1. orthorhombic AgCd₂CCl (space group Imma), Cm ordering: r2SCAN volume 18.5 Å³ per atom